First-principles data

Compound & Case & Functional & Remark & Electromechanical coupling factor kt² [%] \\
\hline
wurtzite AlN with P on 2.08% of the anion sites & stress-free, Al48PN47 cell & HSE06 & the same calculation in r2SCAN+rVV10 missed its lab check & 7.0 \\
wurtzite AlN with Lu on 33.3% of the cation sites & (0001) film at -3% biaxial strain, one quasi-random Al32Lu16N48 cell & PBEsol & the same calculation in r2SCAN+rVV10 missed its lab check & 6.2 \\
wurtzite Al0.75Sc0.25N with B on 4.17% of the cation sites & stress-free, one quasi-random Al34Sc12B2N48 cell & r²SCAN & the same calculation in r2SCAN+rVV10 missed its lab check & 13.8 \\
wurtzite AlN with 8.33% Y on the cation sublattice, the Y atoms occupying only every other basal plane & Al44Y4N48 supercell, zero stress & PBEsol & the same calculation in r2SCAN+rVV10 missed its lab check & 8.9 \\
Ti/C co-substituted wurtzite Al0.75Sc0.25N (8.33% of cation sites Ti, 8.33% of anion sites C) & stress-free, Al32Sc12Ti4C4N44 SQS supercell, one configuration & HSE06 & the same calculation in r2SCAN+rVV10 missed its lab check & 19.6 \\
wurtzite GaN with Hf on 12.5% of the cation sites and compensating vacancies on 4.17% of the cation sites & stress-free, one quasi-random Ga40Hf6N48 cell & r²SCAN+rVV10 & not checked against measurements & 5.1 \\
wurtzite ZnO with Hf on 4.17% of the cation sites and compensating vacancies on 4.17% of the cation sites & stress-free, one quasi-random Zn44Hf2O48 cell & LDA & not checked against measurements & 6.8 \\
Y-doped wurtzite Al0.67Sc0.33N with Y on 2.08% of cation sites & stress-free, Al31Sc16YN48 SQS supercell, one configuration & PBEsol & the same calculation in r2SCAN+rVV10 missed its lab check & 24.8 \\
Cd-doped wurtzite ZnO with Cd on 41.7% of cation sites & stress-free, Zn28Cd20O48 SQS supercell, one configuration & r²SCAN & not checked against measurements; the gap is narrow, which makes responses unsure & 10.9 \\
wurtzite Al0.83Sc0.17N with Lu on 2.08% of the cation sites & stress-free, one quasi-random Al39Sc8LuN48 cell & r²SCAN+rVV10 & this method missed its lab check & 12.3 \\
oxygen-doped wurtzite AlN (6.25% of the anion sites) with 2.08% compensating cation vacancies & (0001) film, biaxial misfit strain -3%, Al47N45O3 computational cell & PBEsol & the same calculation in r2SCAN+rVV10 missed its lab check & 3.1 \\
Zn-Hf co-doped wurtzite GaN with 12.5% Zn and 12.5% Hf on the cation sites & stress-free, Ga36Zn6Hf6N48 SQS supercell, one configuration & r²SCAN+rVV10 & not checked against measurements & 6.0 \\
Y-doped wurtzite AlN with Y on 16.7% of cation sites & film orientation (0001), -2% biaxial strain, Al40Y8N48 simulation cell, one quasi-random structure & PBEsol & the same calculation in r2SCAN+rVV10 missed its lab check & 6.3 \\
Ca-doped wurtzite ZnO with Ca on 8.33% of cation sites & stress-free, Zn44Ca4O48 SQS supercell, one configuration & LDA & not checked against measurements & 10.8 \\
Zn-Si co-doped wurtzite AlN with 16.7% Zn and 16.7% Si on the cation sites & film orientation (0001), +3% biaxial strain, Al32Zn8Si8N48 simulation cell, one quasi-random structure & LDA & the same calculation in r2SCAN+rVV10 missed its lab check & 11.6 \\
wurtzite Ga0.75Sc0.25N with Al on 50% of the cation sites & stress-free, one quasi-random Al24Sc12Ga12N48 cell & HSE06 & not checked against measurements & 12.5 \\